When a C atom (in C5H13AlO; bonded to H, O and 2 C) of reacted AlMe2(OiPr) (turned into C5H13AlFO (with F from the slab, on Si)) on fluorine-passivated Si(100)-2×1 surface with a single F on every dimer atom (adsorbed at an areal density of 0.85/nm²) is calculated with r2SCAN ΔSCF on r2SCAN+rVV10 geometries (remark: its lab check passed, but had no case like this; other products may be lower; less sure, as electrons probably drifted into a level that the hole pulls down), the C 1s core-level binding energy (CLBE, from the surface's pre-adsorption vacuum level, aligned to one measured peak) is 292.84 eV.